First-principles data

Sr(OH)Cl [No. 186]
functional: r²SCAN shifted to the HSE06 gap
refractive index at long wavelengths: 1.63
electronic permittivity: 2.66
refractive index at 589 nm: 1.65
birefringence at long wavelengths: 0.007
birefringence at 589 nm: 0.009
Abbe number: 53

Sm2(CN2)3 [No. 12]
functional: r²SCAN shifted to the HSE06 gap
refractive index at long wavelengths: 2.07
electronic permittivity: 4.30
refractive index at 589 nm: 2.14
birefringence at long wavelengths: 0.745
birefringence at 589 nm: 0.832
Abbe number: 22

KLiPuO3 [No. 11]
functional: r²SCAN shifted to the HSE06 gap
refractive index at long wavelengths: 1.86
electronic permittivity: 3.48
refractive index at 589 nm: 1.94
birefringence at long wavelengths: 0.259
birefringence at 589 nm: 0.344
Abbe number: 11

Ca4UN4 [C2/m]
functional: r²SCAN shifted to the HSE06 gap
refractive index at long wavelengths: 2.55
electronic permittivity: 6.48
refractive index at 589 nm: 2.64
birefringence at long wavelengths: 0.219
birefringence at 589 nm: 0.376
onset of direct absorption at 1 per μm: 1.30 eV

RbH2PO2 [No. 62]
functional: r²SCAN shifted to the HSE06 gap
refractive index at long wavelengths: 1.53
electronic permittivity: 2.35
refractive index at 589 nm: 1.55
birefringence at long wavelengths: 0.043
birefringence at 589 nm: 0.044
Abbe number: 60

FeRhI6 [P-31m]
functional: r²SCAN+U+rVV10 shifted to the HSE06 gap
refractive index at long wavelengths: 2.73
electronic permittivity: 7.48
refractive index at 589 nm: 2.67
birefringence at long wavelengths: 0.192
birefringence at 589 nm: 0.178
onset of direct absorption at 1 per μm: 1.75 eV

CaSn4Te5 [No. 71]
functional: r²SCAN+rVV10 shifted to the HSE06 gap
refractive index at long wavelengths: 5.30
electronic permittivity: 28.1
refractive index at 589 nm: 3.60
birefringence at long wavelengths: 0.825
birefringence at 589 nm: 1.046
onset of direct absorption at 1 per μm: 0.77 eV

Cs2ZnH4 [No. 62]
functional: r²SCAN shifted to the HSE06 gap
refractive index at long wavelengths: 1.75
electronic permittivity: 3.05
refractive index at 589 nm: 1.79
birefringence at long wavelengths: 0.001
birefringence at 589 nm: 0.002
Abbe number: 24

SrCaPo2 [No. 166]
functional: r²SCAN+rVV10 shifted to the HSE06 gap
refractive index at long wavelengths: 2.60
electronic permittivity: 6.78
refractive index at 589 nm: 2.93
birefringence at long wavelengths: 0.004
birefringence at 589 nm: 0.009
onset of direct absorption at 1 per μm: 2.47 eV

PuHI2 [No. 160]
functional: r²SCAN+rVV10 shifted to the HSE06 gap
refractive index at long wavelengths: 2.19
electronic permittivity: 4.78
refractive index at 589 nm: 2.27
birefringence at long wavelengths: 0.044
birefringence at 589 nm: 0.088
Abbe number: 16

BaAu2SnS4 [No. 23]
functional: r²SCAN+rVV10 shifted to the HSE06 gap
refractive index at long wavelengths: 2.55
electronic permittivity: 6.49
refractive index at 589 nm: 2.78
birefringence at long wavelengths: 0.183
birefringence at 589 nm: 0.205
onset of direct absorption at 1 per μm: 2.67 eV

Co2O3 [Pbca]
functional: r²SCAN+U shifted to the HSE06 gap
refractive index at long wavelengths: 2.69
electronic permittivity: 7.22
refractive index at 589 nm: 2.86
birefringence at long wavelengths: 0.049
birefringence at 589 nm: 0.065
Abbe number: 13

C17H17N3O2S [P21]
functional: r²SCAN+rVV10 shifted to the HSE06 gap
refractive index at long wavelengths: 1.74
electronic permittivity: 3.01
refractive index at 589 nm: 1.78
birefringence at long wavelengths: 0.121
birefringence at 589 nm: 0.135
Abbe number: 25

LaBi2TaO7 [Imma]
functional: r²SCAN shifted to the HSE06 gap
refractive index at long wavelengths: 2.34
electronic permittivity: 5.48
refractive index at 589 nm: 2.45
birefringence at long wavelengths: 0.047
birefringence at 589 nm: 0.075
Abbe number: 16

RbBiF6 [No. 148]
functional: r²SCAN shifted to the HSE06 gap
refractive index at long wavelengths: 1.52
electronic permittivity: 2.31
refractive index at 589 nm: 1.54
birefringence at long wavelengths: 0.019
birefringence at 589 nm: 0.019
Abbe number: 46

Y4Te3Se2S2 [No. 12]
functional: r²SCAN+rVV10 shifted to the HSE06 gap
refractive index at long wavelengths: 2.75
electronic permittivity: 7.57
refractive index at 589 nm: 3.21
birefringence at long wavelengths: 0.256
birefringence at 589 nm: 0.753
onset of direct absorption at 1 per μm: 2.13 eV

C7H7Cl2CuNO [No. 2]
functional: r²SCAN+rVV10 shifted to the HSE06 gap
refractive index at long wavelengths: 1.82
electronic permittivity: 3.30
refractive index at 589 nm: 1.87
birefringence at long wavelengths: 0.316
birefringence at 589 nm: 0.354
Abbe number: 20

Ca3SiN3H [No. 15]
functional: r²SCAN shifted to the HSE06 gap
refractive index at long wavelengths: 2.12
electronic permittivity: 4.50
refractive index at 589 nm: 2.20
birefringence at long wavelengths: 0.053
birefringence at 589 nm: 0.063
Abbe number: 18

hexagonal CePO4
functional: r²SCAN+U shifted to the HSE06 gap
refractive index at long wavelengths: 1.60
electronic permittivity: 2.57
refractive index at 589 nm: 1.62
birefringence at long wavelengths: 0.037
birefringence at 589 nm: 0.038
Abbe number: 78
lab value: CePO4 (monazite, P21/c): refractive index 1.8 (at 589 nm, single rounded value)

IrSbS [Pbca]
functional: r²SCAN shifted to the HSE06 gap
refractive index at long wavelengths: 3.58
electronic permittivity: 12.8
refractive index at 589 nm: 4.13
birefringence at long wavelengths: 0.036
birefringence at 589 nm: 0.102
onset of direct absorption at 1 per μm: 2.40 eV

Hg3SiO2F6 [No. 164]
functional: r²SCAN+rVV10 shifted to the HSE06 gap
refractive index at long wavelengths: 1.72
electronic permittivity: 2.95
refractive index at 589 nm: 1.75
birefringence at long wavelengths: 0.158
birefringence at 589 nm: 0.174
Abbe number: 33

CsZnPO4 [No. 33]
functional: r²SCAN shifted to the HSE06 gap
refractive index at long wavelengths: 1.60
electronic permittivity: 2.57
refractive index at 589 nm: 1.61
birefringence at long wavelengths: 0.005
birefringence at 589 nm: 0.005
Abbe number: 69

HgCdBr4 [No. 115]
functional: r²SCAN+rVV10 shifted to the HSE06 gap
refractive index at long wavelengths: 2.00
electronic permittivity: 4.02
refractive index at 589 nm: 2.10
birefringence at long wavelengths: 0.029
birefringence at 589 nm: 0.024
Abbe number: 12

PbInMoF6 [P-31c]
functional: r²SCAN+U shifted to the HSE06 gap
refractive index at long wavelengths: 1.81
electronic permittivity: 3.27
refractive index at 589 nm: 1.88
birefringence at long wavelengths: 0.026
birefringence at 589 nm: 0.014
Abbe number: 13